Calculated properties

Within PET-OMAD-S (machine-learned potential), tetragonal YLuTaAsO8 [I-4m2, No. 119] (remark: without LO-TO splitting) is found to have a top zone-centre optical mode of 917 cm⁻¹. Within HISS, CaPtGeSi2 [I4mm] (remark: without LO-TO splitting) is found to have a top zone-centre optical mode of 355 cm⁻¹. Within r2SCAN meta-GGA, B2 CoHf [Pm-3m] (remark: not the ground state; without LO-TO splitting) is found to have a top zone-centre optical mode of 181 cm⁻¹. monoclinic CrAs2 (chromium arsenide) [C2/m, No. 12] (under uniaxial strain of +4.5% in the [001] direction, other dimensions fixed) was studied in r2SCAN meta-GGA (remark: without LO-TO splitting), where its top zone-centre optical mode equals 338 cm⁻¹. Within HSE06 hybrid DFT, AuGeAs2 [C2/m] (+0.75% biaxial strain in the (010) plane) (remark: without LO-TO splitting) is found to have a top zone-centre optical mode of 265 cm⁻¹. β1-Cu3Al (under uniaxial strain of -1% in the [001] direction) was studied in r2SCAN meta-GGA (remark: without LO-TO splitting), where its top zone-centre optical mode equals 302 cm⁻¹. monoclinic Be2F3I [Cm, No. 8] was studied in PET-MAD-S 1.6+D3(BJ) (machine-learned potential) (remark: without LO-TO splitting), where its top zone-centre optical mode equals 1026 cm⁻¹. Within DFT-LDA, trigonal TiSTe [P-3m1, No. 164] (-4.5% biaxial (0001) strain at constant perpendicular cell length) (remark: without LO-TO splitting) is found to have a top zone-centre optical mode of 415 cm⁻¹. Within DFT (PBEsol), rhombohedral Pb3ZnSTe3 [R3m, No. 160] (remark: without LO-TO splitting) is found to have a top zone-centre optical mode of 317 cm⁻¹. monoclinic LiLu2TaO6 (lithium lutetium tantalum oxide) [P21/c, No. 14] was studied in DFT (PBEsol) (remark: without LO-TO splitting), where its top zone-centre optical mode equals 742 cm⁻¹. Within SevenNet-0 (machine-learned potential), orthorhombic CsYLuF7 (cesium yttrium lutetium fluoride) [Amm2, No. 38] (remark: without LO-TO splitting) is found to have a top zone-centre optical mode of 481 cm⁻¹. orthorhombic intermetallic Ag4Al [Immm, No. 71] was studied in r2SCAN meta-GGA (remark: without LO-TO splitting), where its top zone-centre optical mode equals 210 cm⁻¹.